{"formula": "N2H4* → 2 NH2* on Cp-precovered Ru(0001) (1.9 Cp/nm²)", "case": "1.59 nm² surface supercell", "xc": "r2SCAN+rVV10//rev-vdW-DF2", "remark": "the same calculation in rev-vdW-DF2 missed its lab check on clean surfaces' barriers; any barrier to entering the layer is left out", "transition-state level on the energy profile, with the gas-phase reactant as zero [eV]": -1.04}
{"formula": "non-crystalline MgSiO3", "case": "reaction Si-O + NH3 → Si-NH2 + H-O of one molecule with one Si-O bond, at one 1.56 Å bond picked for a low transition state and for a low product, with the attacked Si bonded to 4 O, and the leaving O to 1 Si and 1 Mg at an angle of 135° to the bond", "xc": "rev-vdW-DF2 on r2SCAN+rVV10 geometries", "remark": "barely checked against measurements; a learned potential made the glass; other bonds change too; probably about 0.2 eV too low, to judge by coupled cluster on molecules; the search is unsure in glasses with a metal; includes the molecule's move from another atom, where it may react more easily; the attacked bond doesn't fully break; a higher saddle may lie on the way", "activation energy Ea from the lowest-energy pre-reaction state at the bond [eV]": 1.54}
{"formula": "cleavage of the Fe(OH)2–O bond in gas-phase FeO(OH)2", "xc": "r2SCAN-D4//ωB97X-D3(BJ)", "remark": "not checked against measurements; the double hybrid and the other functionals disagree", "dissociation energy at 0 K [eV]": 3.88}
{"formula": "trivalent germanium bonded to three other Ge atoms near the Ge(001)/GeO2 interface (nitrided GeO2)", "case": "0.9 Å on the Ge side of interface 1, EF − E_VBM(Ge) = 0, against free H2 molecules", "xc": "HISS", "remark": "one site in one model; not checked against measurements", "defect formation energy from the H-passivated site, charge state +1 [eV]": 1.23, "defect formation energy from the H-passivated site, charge state 0 [eV]": 0.88, "defect formation energy from the H-passivated site, charge state -1 [eV]": 1.16}
{"formula": "rutile (TiO2)", "case": "Ag in an interstitial position", "xc": "DD-RSH-CAM", "remark": "a further charge may be stable; a lower state may be missing; this method missed its lab check", "maximum stable charge state [e]": 3, "minimum stable charge q_min [e]": 0.00}
{"formula": "pristine W(110) compared with an amorphous Si3N4 surface carrying 4.3 NH2 and 4.3 NH groups per nm²", "case": "initial uptake of MoCl5 after the inhibitor bis(dimethylamino)dimethylsilane (100 Pa; a full layer wherever it stays), precursor supplied at 10 Pa", "xc": "transition-state theory on rev-vdW-DF2//r2SCAN+rVV10 (no better than guessing on published processes)", "remark": "this method missed its lab check on sticking probabilities; first steps on ideal surfaces, not a film's selectivity; one patch of a glass that a learned potential made; the slab has a lower form; this approach missed its lab check on selectivity; uptake on Si3N4 may be too high; uptake on W(110) may be too high", "log10(R_W(110)/R_Si3N4) for uptake at 250 °C": 0.0, "log10(R_W(110)/R_Si3N4) for uptake at 400 °C": 0.5}
{"formula": "amorphous In-Zn oxide (In:Zn = 1:1)", "case": "O atom (bonded to 3 In and 1 Zn at 2.09 to 2.22 Å), defect-free, quenched sample 4", "xc": "r2SCAN with semicore states", "remark": "such values missed their lab check; a learned potential made the glass", "¹⁷O QCC (C_Q) [MHz]": -2.04}
{"formula": "gaseous NbO2⁻", "case": "singlet, anion of: niobium dioxide", "xc": "r2SCAN-D4//ωB97X-D3(BJ)", "relative electronic energy of the triplet (singlet = 0) [eV]": 0.14}
{"formula": "Mo(111) with adsorbed Al(CH3)I2", "xc": "RPBE//rev-vdW-DF2", "remark": "the same calculation in rev-vdW-DF2 missed its lab check on binding energies", "Gibbs adsorption energy within the harmonic approximation at 200 °C and 10 Pa [eV]": -1.37, "Gibbs adsorption energy within the harmonic approximation at 300 °C and 10 Pa [eV]": -1.08, "Gibbs adsorption energy within the harmonic approximation at 400 °C and 10 Pa [eV]": -0.79}
{"formula": "Ir", "sg": "Fm-3m", "case": "(354)-oriented surface, vicinal to (111), no surface reconstruction", "xc": "LDA on rescaled PBEsol geometries", "remark": "not checked against measurements", "work function [eV]": 5.60, "observed": "Ir (fcc, Fm-3m): work function = 5.27 eV (298 K)"}
{"formula": "the reaction CH3NCH2* → CH3NCH* + H* on Cu(111)", "xc": "RPBE//rev-vdW-DF2", "ETS − EIS, with the adsorbed reactant as initial state [eV]": 1.25, "transition-state level on the energy profile, with the gas-phase reactant as zero [eV]": 1.22}
{"formula": "quartz (SiO2)", "sg": "P3221", "case": "Ag on the Si site, charge -2, spin 1/2, about C2 symmetry, nucleus: Si with 4 O at 1.56 to 1.65 Å, 3.16 Å from the atom with the most spin, mean of 2 alike", "xc": "hybrid DFT (HSE06)", "Voronoi atomic spin population ρ [electrons]": 0.004, "local p-channel spin population (PAW-sphere projection) [electrons]": 0.001, "d-projected spin magnetization within the atom's PAW sphere [electrons]": 0.003}